1. Mn diffusion along the Σ5 (210)[001] symmetric tilt grain boundary in fcc Cu: PBEsol (remark: the same calculation in r2SCAN missed its lab check) activation enthalpy of diffusion in the [001] direction, including any defect formation enthalpy 1.01 eV, activation enthalpy of diffusion in the [12̄0] direction, including any defect formation enthalpy 1.05 eV, activation energy difference relative to bulk diffusion, along the easiest direction -1.02 eV, activation enthalpy of s·δ·Dgb relative to volume diffusion, lowest-energy direction -1.19 eV